DFT results

Q: What does r²SCAN shifted to the HSE06 gap give for Dy3CuGeS7 in P63 (remark: 4f levels left out)?
A: The onset of direct absorption at 1 per μm is 3.13 eV, the theoretical onset above band gap is 0.28 eV, the onset of direct absorption at 10 per μm is 3.59 eV, the direct absorption at 589 nm is 0.00 per μm and the efficiency of an ideal solar cell 0.5 μm thick by direct absorption is 3.2 %.